## S15SbZn16 in I-43m, no. 217, (110) surface, different surface termination
r2SCAN meta-GGA results
specific surface energy: 0.50 J/m²

## In3Sc in I4/mmm, no. 139, (111) surface
r2SCAN+rVV10 results
specific surface energy: 1.05 J/m²

## GaIr2Y2 in Immm, no. 71, (101) surface
r2SCAN meta-GGA results
specific surface energy: 1.48 J/m²

## LiSn3 in I4/mmm, (001) surface
r2SCAN+rVV10 results
specific surface energy: 0.54 J/m²

## Ge2Mg2Y in P4/mmm, no. 123, (102) surface
r2SCAN meta-GGA results
specific surface energy: 0.95 J/m²

## B4MgOs3 in Cmcm, no. 63, (001) surface
r2SCAN+rVV10 results
specific surface energy: 2.89 J/m²

## LiNi2Si in Fm-3m, no. 225, (111) surface, spin polarization neglected
r2SCAN meta-GGA results
specific surface energy: 1.50 J/m²

## Lu2Ir2Ga in Immm, (112) surface
r2SCAN meta-GGA results
specific surface energy: 1.44 J/m²

## ThMg2Ge2 in P4/mmm, (001) surface
r2SCAN meta-GGA results
specific surface energy: 1.03 J/m²

## β-Ga2O3 in C2/m, (100) surface
r2SCAN meta-GGA results
specific surface energy: 0.67 J/m²

## ordered ZnSe0.0625S0.9375 in I-43m, no. 217, (110) surface
r2SCAN meta-GGA results
specific surface energy: 0.53 J/m²

## BaGaGeH in P3m1, (0001) surface
r2SCAN+rVV10 results
remark: may be polar
specific surface energy: 0.91 J/m²

## La3OPb in Pm-3m, no. 221, (100) surface
r2SCAN+rVV10 results
specific surface energy: 0.96 J/m²

## Si31Ti in I-43m, no. 217, (111) surface
r2SCAN meta-GGA results
remark: may be polar
specific surface energy: 1.56 J/m²

## LiSc2Ru in Fm-3m, (111) surface
r2SCAN meta-GGA results
specific surface energy: 1.27 J/m²

## Ba2BrCuO2 in R-3m, no. 166, (0001) surface
r2SCAN+rVV10 results
specific surface energy: 0.58 J/m²

## Sc3GaO in Pm-3m, (110) surface
r2SCAN+rVV10 results
specific surface energy: 1.66 J/m²

## ditungsten boride in I4/mcm, no. 140, (001) surface
r2SCAN+rVV10 results
specific surface energy: 3.60 J/m²

## LiReSc2 in Fm-3m, no. 225, (331) surface
r2SCAN meta-GGA results
specific surface energy: 1.51 J/m²

## AlIr2Lu2 in Immm, no. 71, (112) surface
r2SCAN meta-GGA results
specific surface energy: 1.55 J/m²

## CaCo2Ge2 in I4/mmm, no. 139, (001) surface, spin polarization neglected
r2SCAN+rVV10 results
specific surface energy: 1.40 J/m²

## AlBaGeH in P3m1, no. 156, (0001) surface
r2SCAN+rVV10 results
remark: may be polar
specific surface energy: 1.07 J/m²

## La2SnTe in P4/mmm, no. 123, (001) surface
r2SCAN+rVV10 results
specific surface energy: 0.71 J/m²

## FS15Zn16 in I-43m, no. 217, (321) surface
r2SCAN meta-GGA results
remark: perhaps lowered by a distortion
specific surface energy: 0.59 J/m²